Calculated properties

| Compound | Symmetry | Functional | Result |
|---|---|---|---|
| Ti2Fe3Zn | P63/mmc | r²SCAN | Zn-site V$_{zz}$ -5.09 ×10²¹ V/m²; η$_{Q}$(Zn) 0.00; Zn quadrupolar coupling magnitude 15.0 MHz; frequency of the uppermost Zn NQR line 4.50 MHz |
| barium lead chloride (Ba$_{3}$PbCl$_{8}$) | I4/mmm | r2SCAN+rVV10 | DOS effective mass m$_{d}$* of the conduction band 4.2 m0; effective conduction band density of states (300 K) 2.2e+20 cm^-3; energy distance from the lowest conduction band to the next 0.19 eV; effective mass of holes 2.0 m0; m$_{h}$* (DOS) 2.9 m0; effective DOS N$_{v}$ (T = 300 K) 1.3e+20 cm^-3 |
| calcium bismuth technetium oxide (CaBi$_{2}$TcO$_{6}$) | P2$_{1}$/c | r2SCAN shifted to the HSE06 gap | long-wavelength limit of the optical refractive index n$_{∞}$ 2.41; optical dielectric constant 5.80; n(589 nm) 2.53; optical birefringence (λ → ∞) 0.045; optical anisotropy Δn (589 nm) 0.050; Abbe coefficient 13 |
| V$_{6}$MoCr$_{5}$ intermetallic | Cmmm | r²SCAN | net magnetic moment μ 0.29 μ_B/atom |